BaTlSb(10-10) slab in P63mc, t_film = 4.2 Å
functional: r2SCAN
calculated electronic band gap: 0.63 eV

ScPt2Ag in I4/mmm, Li substituting for Ag, 1 in 8
functional: PBEsol
density of electronic states g(E) within roughly 0.4 eV on either side of the Fermi level: 0.362 states/eV per atom

IrIn2O6(001) slab in Pnnm, t_film = 8.7 Å
functional: r2SCAN
density of electronic states g(E) within roughly 0.2 eV on either side of the Fermi level: 0.498 states/eV per atom

SrYAgSe3 in Cmcm, P-on-Se substitution (5-fold site), site fraction 1/18
functional: AM05
remark: doubtful: it includes the strain energy of another functional's geometry
substitution energy: 2.27 eV

Hg3ZnTe4(11-20) slab in R3m, t_film = 4.5 Å
functional: HSE06
ionization potential (IP): 5.56 eV

Zr2Si2TeSe in P4mm, S substituting for Se, 12.5% S
functional: r2SCAN
density of electronic states g(E) within roughly 0.4 eV on either side of the Fermi level: 0.179 states/eV per atom

Nb3Ag2(110) slab in I4/mmm, t_film = 7.1 Å
functional: PBEsol
density of electronic states g(E) within roughly 0.2 eV on either side of the Fermi level: 0.808 states/eV per atom

TaWSi in Pnma, Mo-on-Ta substitution, site fraction 1/8
functional: WC
density of electronic states g(E) within roughly 0.4 eV on either side of the Fermi level: 0.603 states/eV per atom

Zn8S4Se3Te in Pmm2, neutral Zn vacancy (site 5 of 5), 32-atom cell, from the pure elements
functional: r2SCAN
energy of formation: 3.90 eV

SrPdRhGe2 in I-4m2, neutral Ge-on-Pd antisite defect, supercell size: 25 atoms, reference: pure elements
functional: OFR2
remark: doubtful: it includes the strain energy of another functional's geometry
energy of formation: 1.41 eV

MoRh4 in I4/m
functional: rev-vdW-DF2
remark: doubtful: it includes the strain energy of another functional's geometry
formation enthalpy: -0.14 eV atom⁻¹

Ta3WMo4Ru4Pt4 in Immm
functional: HSE06
calculated electronic band gap: 0.00 eV

Ti2NbCN2(110) slab in I4mm, t_film = 4.3 Å
functional: WC
calculated electronic band gap: 0.00 eV

Mg3Y2Sc in P4/mmm
functional: r2SCAN
volume per atom: 26.2 A^3/atom

Co4Ni in C2/m
functional: MS-PBEl
remark: doubtful: it includes the strain energy of another functional's geometry
formation enthalpy: -0.02 eV atom⁻¹

Sr2WAgO6 in C2/m, Ca-on-Sr substitution, site fraction 1/6
functional: r2SCAN
unit cell dimension a: 10.22 Å
b-axis lattice constant: 5.580 Å
cell parameter along the c axis: 5.586 Å
mean distance between the dopant and its 7 nearest neighbours: 2.551 Å
ΔV_atom/V_atom: -0.865 %

Ca2CrNbO6(010) slab in P21/c, t_film = 11.0 Å
functional: HSE06
remark: not the ground state
electron affinity (EA): 2.84 eV

Ti3FeCoIr in I4/mmm
functional: r2SCAN+rVV10
remark: doubtful: it includes the strain energy of another functional's geometry
formation enthalpy: -0.59 eV atom⁻¹

Cu2NiGeO5 in C2/m
functional: PET-OMat-S (machine-learned potential)
Debye temperature derived from elastic moduli: 407.9 K

Mg3BePo4 in P-43m
functional: PET-MAD-S 1.6 (machine-learned potential)
shear modulus (VRH average): 14.97 GPa
Young's modulus (Voigt–Reuss–Hill average): 39.20 GPa
ω_max(Γ) of the simulation cell: 369.7 cm^-1
formation energy referenced to the F-43m phases of BePo and MgPo: 34.24 meV atom⁻¹
VRH Poisson's ratio: 0.309
vL (polycrystal): 3.091 km/s

LuSbO4 in P4/nbm
functional: r2SCAN+rVV10
calculated electronic band gap: 2.68 eV

Cs5CuBi2(11-20) slab in R-3m, t_film = 6.4 Å
functional: PBEsol
ionization potential (IP): 1.67 eV

Cd2HgSeTe2 in P3m1, neutral H at an interstitial site, 36-site supercell
functional: AK13
calculated largest spacing between adjacent energy levels near the Fermi level: 0.716 eV
calculated energy gap between occupied and unoccupied states: 0.000 eV

Ba4NiPt7P12 in P-1
functional: PBEsol
avg. distance from Ni to its 4 NNs: 2.210 Å